{"formula": "magnesium palladium gallium silicide (Mg2Pd5GaSi2)", "sg": "P4/mbm, tetragonal", "xc": "DFT (r2SCAN)", "unscreened plasma frequency [eV]": 3.94, "root-mean-square Fermi velocity [×10⁵ m/s]": 5.45, "ρλ [×10⁻¹⁶ Ω m²]": 18.7, "minimum unscreened plasma frequency [eV]": 3.27, "ω_p,max [eV]": 5.01, "resistivity–mean free path product along the best axis [×10⁻¹⁶ Ω m²]": 12.6}
{"formula": "Ti5AgGa3 intermetallic", "sg": "P6_3/mcm, hexagonal", "xc": "DFT (r2SCAN)", "unscreened plasma frequency [eV]": 2.11, "root-mean-square Fermi velocity [×10⁵ m/s]": 2.12, "ρλ [×10⁻¹⁶ Ω m²]": 25.4, "minimum unscreened plasma frequency [eV]": 1.48, "ω_p,max [eV]": 2.99, "resistivity–mean free path product along the best axis [×10⁻¹⁶ Ω m²]": 13.0}
{"formula": "YScPdAg intermetallic", "sg": "F-43m, cubic", "xc": "DFT (r2SCAN)", "unscreened plasma frequency [eV]": 5.52, "root-mean-square Fermi velocity [×10⁵ m/s]": 5.73, "ρλ [×10⁻¹⁶ Ω m²]": 9.60}
{"formula": "CrRh3Pt2 intermetallic", "sg": "Cmmm, orthorhombic", "xc": "DFT (r2SCAN)", "unscreened plasma frequency [eV]": 3.78, "root-mean-square Fermi velocity [×10⁵ m/s]": 2.55, "ρλ [×10⁻¹⁶ Ω m²]": 9.85, "minimum unscreened plasma frequency [eV]": 2.99, "ω_p,max [eV]": 4.25, "resistivity–mean free path product along the best axis [×10⁻¹⁶ Ω m²]": 8.00}
{"formula": "Ba4Sr3 intermetallic", "sg": "P6/mmm, hexagonal", "xc": "DFT (r2SCAN)", "unscreened plasma frequency [eV]": 1.33, "root-mean-square Fermi velocity [×10⁵ m/s]": 2.21, "ρλ [×10⁻¹⁶ Ω m²]": 70.2, "minimum unscreened plasma frequency [eV]": 1.15, "ω_p,max [eV]": 1.62, "resistivity–mean free path product along the best axis [×10⁻¹⁶ Ω m²]": 48.1}
{"formula": "zirconium bismuth antimonide (Zr2BiSb2)", "sg": "P4/mbm, tetragonal", "xc": "DFT (r2SCAN)", "unscreened plasma frequency [eV]": 2.99, "root-mean-square Fermi velocity [×10⁵ m/s]": 4.18, "ρλ [×10⁻¹⁶ Ω m²]": 25.2, "minimum unscreened plasma frequency [eV]": 2.81, "ω_p,max [eV]": 3.31, "resistivity–mean free path product along the best axis [×10⁻¹⁶ Ω m²]": 21.6}
{"formula": "HfTiAu6 intermetallic", "sg": "Pmm2, orthorhombic", "xc": "DFT (r2SCAN)", "unscreened plasma frequency [eV]": 3.87, "root-mean-square Fermi velocity [×10⁵ m/s]": 5.01, "ρλ [×10⁻¹⁶ Ω m²]": 17.3, "minimum unscreened plasma frequency [eV]": 3.21, "ω_p,max [eV]": 4.58, "resistivity–mean free path product along the best axis [×10⁻¹⁶ Ω m²]": 12.2}
{"formula": "Sc2IrGa3 intermetallic", "sg": "Fmmm, orthorhombic", "xc": "DFT (r2SCAN)", "unscreened plasma frequency [eV]": 3.82, "root-mean-square Fermi velocity [×10⁵ m/s]": 4.85, "ρλ [×10⁻¹⁶ Ω m²]": 17.4, "minimum unscreened plasma frequency [eV]": 3.18, "ω_p,max [eV]": 4.62, "resistivity–mean free path product along the best axis [×10⁻¹⁶ Ω m²]": 12.0}
{"formula": "VW4Cr intermetallic", "sg": "P4/mmm, tetragonal", "xc": "DFT (r2SCAN)", "unscreened plasma frequency [eV]": 6.35, "root-mean-square Fermi velocity [×10⁵ m/s]": 7.52, "ρλ [×10⁻¹⁶ Ω m²]": 9.86, "minimum unscreened plasma frequency [eV]": 6.18, "ω_p,max [eV]": 6.43, "resistivity–mean free path product along the best axis [×10⁻¹⁶ Ω m²]": 9.79}
{"formula": "strontium copper zinc germanide (Sr2CuZn3Ge4)", "sg": "P-4m2, tetragonal", "xc": "DFT (r2SCAN)", "unscreened plasma frequency [eV]": 4.13, "root-mean-square Fermi velocity [×10⁵ m/s]": 6.87, "ρλ [×10⁻¹⁶ Ω m²]": 21.7, "minimum unscreened plasma frequency [eV]": 3.10, "ω_p,max [eV]": 4.56, "resistivity–mean free path product along the best axis [×10⁻¹⁶ Ω m²]": 18.5}
{"formula": "Sc2NiPd intermetallic", "sg": "P4/mmm, tetragonal", "xc": "DFT (r2SCAN)", "unscreened plasma frequency [eV]": 6.21, "root-mean-square Fermi velocity [×10⁵ m/s]": 6.36, "ρλ [×10⁻¹⁶ Ω m²]": 8.37, "minimum unscreened plasma frequency [eV]": 6.19, "ω_p,max [eV]": 6.26, "resistivity–mean free path product along the best axis [×10⁻¹⁶ Ω m²]": 8.27}
{"formula": "Y2Ru3Pd", "sg": "R-3m", "xc": "DFT (r2SCAN)", "unscreened plasma frequency [eV]": 3.45, "root-mean-square Fermi velocity [×10⁵ m/s]": 4.20, "ρλ [×10⁻¹⁶ Ω m²]": 19.9, "minimum unscreened plasma frequency [eV]": 1.26, "ω_p,max [eV]": 4.13, "resistivity–mean free path product along the best axis [×10⁻¹⁶ Ω m²]": 14.1}
{"formula": "MnRh2Ga3 intermetallic", "sg": "P4/mmm, tetragonal", "xc": "DFT (r2SCAN)", "unscreened plasma frequency [eV]": 3.73, "root-mean-square Fermi velocity [×10⁵ m/s]": 5.34, "ρλ [×10⁻¹⁶ Ω m²]": 20.1, "minimum unscreened plasma frequency [eV]": 3.61, "ω_p,max [eV]": 3.79, "resistivity–mean free path product along the best axis [×10⁻¹⁶ Ω m²]": 18.9}
{"formula": "barium iridium oxide (Ba3Ir2O7)", "sg": "I4/mmm, tetragonal", "xc": "DFT (r2SCAN)", "unscreened plasma frequency [eV]": 2.67, "root-mean-square Fermi velocity [×10⁵ m/s]": 3.13, "ρλ [×10⁻¹⁶ Ω m²]": 22.6, "minimum unscreened plasma frequency [eV]": 0.18, "ω_p,max [eV]": 3.27, "resistivity–mean free path product along the best axis [×10⁻¹⁶ Ω m²]": 15.1}
{"formula": "nickel cobalt selenide (Ni3Co3Se8)", "sg": "R-3m, rhombohedral", "xc": "DFT (r2SCAN)", "unscreened plasma frequency [eV]": 2.87, "root-mean-square Fermi velocity [×10⁵ m/s]": 3.34, "ρλ [×10⁻¹⁶ Ω m²]": 21.7, "minimum unscreened plasma frequency [eV]": 2.81, "ω_p,max [eV]": 2.98, "resistivity–mean free path product along the best axis [×10⁻¹⁶ Ω m²]": 21.6}
{"formula": "Pd2InGa", "sg": "P4/mmm", "xc": "DFT (r2SCAN)", "unscreened plasma frequency [eV]": 7.24, "root-mean-square Fermi velocity [×10⁵ m/s]": 9.78, "ρλ [×10⁻¹⁶ Ω m²]": 9.51, "minimum unscreened plasma frequency [eV]": 6.70, "ω_p,max [eV]": 7.50, "resistivity–mean free path product along the best axis [×10⁻¹⁶ Ω m²]": 8.75}